DFT results

| crystal | space group | theory | remark | theoretical E<sub>g</sub> [eV] |
|---|---|---|---|---|
| orthorhombic InTmSrO<sub>4</sub> | Pmc2<sub>1</sub>, #26 | DFT-HSE06 | 4f levels left out | 4.5 |